DFT results

With harmonic transition-state theory on optB88-vdW//rev-vdW-DF2, we obtain for RhH* + * → Rh* + H* on Rh(111), with * a surface site (remark: the same calculation in rev-vdW-DF2 missed its lab check on barriers) a log10(k<sub>1</sub>/s⁻¹), forward step, T = 200 °C of 10.5, a log10(k<sub>1</sub>/s⁻¹), forward step, T = 300 °C of 10.9, a log10(k<sub>1</sub>/s⁻¹), forward step, T = 400 °C of 11.2 and a base-10 logarithm of the per-site reverse rate constant in s⁻¹ at 300 °C and unit coverages of 11.7.
Calculations on a N-for-O substitution (NO) in ferroelectric LiNbO<sub>3</sub> with r2SCAN meta-GGA yield a distance between N and its nearest neighbor O in the +5 charge state of 1.27 Å, an off-centre displacement of the N atom at charge +5 of 1.43 Å, a distance between N and its nearest neighbor O in the +4 charge state of 1.35 Å and an off-centre displacement of the N atom at charge +4 of 1.51 Å.
Calculations on the homogeneous gas reaction in which WCl<sub>6</sub> and SiH<sub>2</sub>Cl<sub>2</sub> swap ligands to yield WHCl<sub>5</sub> and SiHCl<sub>3</sub> with ωB97X-D3(BJ) yield a reacting W-Cl bond length in reactant 1 of 2.27 Å, a BO_Mayer(W–Cl) of the reacting bond in reactant 1 of 1.17, a Hirshfeld charge of W in the first reactant of 0.57 e, a d(Si–H) of the reacting bond in the second reactant of 1.47 Å, a Mayer bond order of the reacting Si-H bond in the second reactant of 0.94 and a Hirshfeld atomic charge q(Si) in the second reactant of 0.35 e.
Calculations on an ordered alloy with sulfur at a site fraction x = 1/8 on the nitrogen sublattice of aluminum nitride AlN in P6<sub>3</sub>mc (wurtzite, charge-neutral Al<sub>8</sub>N<sub>7</sub>S supercell, space group P3m1, (10-10)[-12-10] shear, other stress components relaxed) with r2SCAN meta-GGA (remark: run without spin, though a magnetic state lies lower at the highest stress) yield a strain normal to the shear plane at 1.4% shear strain of 0.0 %, a strain normal to the shear plane at 3.5% shear strain of 0.1 %, a strain normal to the shear plane at 7% shear strain of 0.4 %, a strain normal to the shear plane at 10.5% shear strain of 0.9 %, a strain normal to the shear plane at 14% shear strain of 1.5 % and a strain normal to the shear plane at 17.5% shear strain of 2.2 %.
Calculations on near-interface oxygen vacancy in a-HfO<sub>2</sub>/a-InGaZnO<sub>4</sub> (5.7 Å into the amorphous HfO2 from interface 1, total charge +2, reaction: H in the O vacancy + H on a nearby anion → the vacancy + H2) with HSE06 hybrid DFT (remark: one path at one site in one model; the products have a lower arrangement; not checked against measurements) yield an E<sub>TS</sub> − E<sub>FS</sub> of 0.26 eV.
With HSE06 hybrid DFT, we obtain for a Nb-for-Si substitution (NbSi) in alpha-quartz SiO<sub>2</sub> (charge 0, spin 1/2, about C2 symmetry, nucleus: Si with 4 O at 1.61 Å, 3.22 Å from the atom with the most spin, mean of 2 alike) (remark: the isotropic part lacks core polarization) a ²⁹Si Fermi contact term of -4.44 MHz and a b(²⁹Si) (A∥ = a + 2b) of -0.81 MHz.
With r2SCAN+rVV10, we obtain for GaN:Sc (layered hexagonal, planarity enforced, 50% of cation sites, adjacent (0001) planes filled sequentially) (relaxed lattice, Ga<sub>24</sub>Sc<sub>24</sub>N<sub>48</sub> simulation cell) a cell volume divided by the number of cation sites of 24.20 Å^3 and a lattice parameter ratio c/a of 1.219.
Calculations on SiH3CH3 adsorbed on Ni/Si-terminated NiSi(010) (axes b < a < c) with detailed balance with unit sticking on r2SCAN+rVV10//rev-vdW-DF2 (remark: the same calculation in rev-vdW-DF2 missed its lab check on binding energies) yield a lg(k<sub>des</sub>/s⁻¹) at T = 200 °C of 5.5, a lg(k<sub>des</sub>/s⁻¹) at T = 300 °C of 7.4 and a lg(k<sub>des</sub>/s⁻¹) at T = 400 °C of 8.7.
With RPBE//rev-vdW-DF2, we obtain for the (100) facet of TiN, N/Ti-terminated, with adsorbed N(CH<sub>3</sub>)<sub>2</sub> (supercell area of 1.07 nm²) (remark: not checked against measurements; the surface itself rearranges; a forced packing, past saturation) an average formation energy ΔE<sub>form</sub> per adsorbed species at 7.5 adsorbates/nm², with gaseous CH<sub>4</sub>, NH<sub>3</sub> and H<sub>2</sub> as references of 4.36 eV.
With PBE0-D3(BJ)//ωB97X-D3(BJ), we obtain for the reactant adduct in the vapor-phase protolysis step TiCl<sub>4</sub> + H<sub>2</sub>O<sub>2</sub> → Ti(OOH)Cl<sub>3</sub> + HCl (spin-zero state) (remark: not checked against measurements) an enthalpy relative to the separated reactants at 298 K of -31.7 kJ/mol.
With HSE06 on r2SCAN geometries, we obtain for interstitial Ca in amorphous SiBCN containing 8% H (q = 0, average of the lowest-energy sites of the cells) (remark: not checked against measurements; the glass is a bond-switching model; the guest binds to a flaw of the glass in some cells; the glass settled further in some cells) a solution energy relative to an isolated Ca atom of -5.10 eV.
With r2SCAN+SOC, we obtain for orthorhombic YMg<sub>4</sub>Cu intermetallic in Cmmm (relaxed using the r2SCAN functional, c the shortest axis and b the longest) a specific Sharvin conductance, (001) plane of 0.462 ×10¹⁵ S/m², a specific Sharvin conductance, (100) plane of 0.301 ×10¹⁵ S/m², a specific Sharvin conductance, (010) plane of 0.270 ×10¹⁵ S/m², a specific Sharvin conductance, (110) plane of 0.296 ×10¹⁵ S/m², a specific Sharvin conductance, (101) plane of 0.468 ×10¹⁵ S/m² and a specific Sharvin conductance, (011) plane of 0.462 ×10¹⁵ S/m².